formula	symmetry	theory	result	measured
monoclinic Al₂Co₃B₂	P2/m	r2SCAN meta-GGA	calculated density 6.19 g/cm³; energy above the lowest-energy combination of other phases 19 meV per atom; atomisation energy per atom 5.19 eV per atom; Fermi-level density of states 0.32 per eV per atom	-
monoclinic ordered Mg₀.₅Hg₀.₅F₂	P2₁/c	r2SCAN meta-GGA	calculated density 6.65 g/cm³; energy above the lowest-energy combination of other phases 36 meV per atom; atomisation energy per atom 3.64 eV per atom	-
orthorhombic Cr₂Nb₄Si₅	Ibam	r2SCAN meta-GGA	calculated density 6.42 g/cm³; energy above the lowest-energy combination of other phases 21 meV per atom; atomisation energy per atom 5.62 eV per atom; Fermi-level density of states 0.56 per eV per atom	density = 6.41 g/cm³ (Si5V6 type, X-ray density, X-ray diffraction)
LaCuZn	Imma	r2SCAN meta-GGA	calculated density 7.56 g/cm³; energy above the lowest-energy combination of other phases 116 meV per atom; atomisation energy per atom 3.28 eV per atom; Fermi-level density of states 0.91 per eV per atom	-
hcp Ti	-	r2SCAN meta-GGA	calculated density 4.59 g/cm³; energy above the lowest-energy combination of other phases 22 meV per atom; atomisation energy per atom 4.67 eV per atom; Fermi-level density of states 0.81 per eV per atom	density = 4.5 g/cm³ (wire), cohesive energy = 469.9 kJ/mol
cubic Pt₆ZrY	Fm-3m	r2SCAN meta-GGA	calculated density 16.81 g/cm³; energy above the lowest-energy combination of other phases 10 meV per atom; atomisation energy per atom 6.58 eV per atom; Fermi-level density of states 0.41 per eV per atom	-
rhombohedral Mo₂Ba₃O₉	R-3c	HSE06 hybrid DFT	calculated density 5.99 g/cm³	-
monoclinic GePN₃	Cc	r2SCAN meta-GGA	calculated density 4.03 g/cm³; energy above the lowest-energy combination of other phases 28 meV per atom; atomisation energy per atom 4.60 eV per atom	-
double perovskite SnMgLa₂O₆	-	r2SCAN meta-GGA	calculated density 6.61 g/cm³; energy above the lowest-energy combination of other phases -13 meV per atom; atomisation energy per atom 6.06 eV per atom	-
Sr2MnO4	I4/mmm	r2SCAN+U	calculated density 5.45 g/cm³; energy above the lowest-energy combination of other phases -6 meV per atom	-
CaO2	I4/mmm	r2SCAN+rVV10	calculated density 3.39 g/cm³; energy above the lowest-energy combination of other phases 76 meV per atom; atomisation energy per atom 4.79 eV per atom	density = 3.23 g/cm³
monoclinic AuAgTe₄	P2/c	r2SCAN+rVV10	calculated density 7.95 g/cm³; energy above the lowest-energy combination of other phases -20 meV per atom; atomisation energy per atom 2.91 eV per atom; Fermi-level density of states 0.04 per eV per atom	density = 8.16 g/cm³ (sylvanite)
trigonal Ga₂Se	P-3m1	r2SCAN+rVV10	calculated density 5.94 g/cm³; energy above the lowest-energy combination of other phases 212 meV per atom; atomisation energy per atom 3.16 eV per atom; Fermi-level density of states 0.28 per eV per atom	Ga2Se (phase not stated): density = 5.02 g/cm³
monoclinic In₃TlLi₆	P2₁/m	r2SCAN meta-GGA	calculated density 5.17 g/cm³; energy above the lowest-energy combination of other phases 30 meV per atom; atomisation energy per atom 2.19 eV per atom; Fermi-level density of states 0.26 per eV per atom	-
monoclinic WMgCa₂O₆	P2₁/c	r2SCAN meta-GGA	calculated density 5.52 g/cm³; energy above the lowest-energy combination of other phases -22 meV per atom; atomisation energy per atom 6.10 eV per atom	-
cubic La₂Sr₃Ge₃O₁₂	Ia-3d	r2SCAN meta-GGA	calculated density 5.24 g/cm³; atomisation energy per atom 5.77 eV per atom	-
Ni2(TeO3)Cl2	P21/m	r2SCAN+U	calculated density 4.58 g/cm³; energy above the lowest-energy combination of other phases 15 meV per atom	-
rhombohedral SrPtB₂O₆	R-3	r2SCAN meta-GGA	calculated density 5.77 g/cm³; energy above the lowest-energy combination of other phases 17 meV per atom; atomisation energy per atom 5.91 eV per atom	-
Pb3GeS4	I4/mmm	r2SCAN+rVV10	calculated density 6.91 g/cm³; energy above the lowest-energy combination of other phases 92 meV per atom; atomisation energy per atom 3.71 eV per atom	-
ScTe	P63/mmc	DFT (PBEsol)	calculated density 5.88 g/cm³; energy above the lowest-energy combination of other phases 9 meV per atom; Fermi-level density of states 0.52 per eV per atom	ScTe (hexagonal, P63/mmc): density = 5.65 g/cm³ (298 K)
orthorhombic SnPd₂Ba	Pmmn	DFT (PBEsol)	calculated density 7.77 g/cm³; energy above the lowest-energy combination of other phases -10 meV per atom; Fermi-level density of states 0.63 per eV per atom	-
tetragonal ordered PdSe₀.₅S₀.₅	P4₂	r2SCAN meta-GGA	calculated density 7.17 g/cm³; energy above the lowest-energy combination of other phases 27 meV per atom; atomisation energy per atom 3.83 eV per atom; Fermi-level density of states 0.02 per eV per atom	-
orthorhombic MnAg₂SiSe₄	Pmn2₁	r2SCAN meta-GGA	calculated density 5.15 g/cm³; energy above the lowest-energy combination of other phases 13 meV per atom; atomisation energy per atom 3.45 eV per atom	-
tetragonal Al₂Sc₄O	I4/mmm	r2SCAN meta-GGA	calculated density 3.06 g/cm³; energy above the lowest-energy combination of other phases 119 meV per atom; atomisation energy per atom 4.87 eV per atom; Fermi-level density of states 0.17 per eV per atom	-